The initial uptake of tetrakis(ethylmethylamido)hafnium after the inhibitor (dimethylamino)trimethylsilane (100 Pa; a layer with a one-molecule gap in each cell wherever it stays) on clean W(110) surface versus an a-SiO₂ surface with 4.1 OH groups per nm² (precursor gas at 10 Pa) was studied in transition-state theory on optB88-vdW//r2SCAN+rVV10 (no better than guessing on published processes) (remark: r2SCAN+rVV10 missed its lab check on sticking probabilities; first steps on ideal surfaces, not a film's selectivity; one patch of a glass that a learned potential made; the slab has a lower form; this approach missed its lab check on selectivity; uptake on SiO2 is rough), where its log10 of the uptake rate on W(110) over that on SiO2 (150 °C) equals 3.9 and its log10 of the uptake rate on W(110) over that on SiO2 (250 °C) equals 5.4.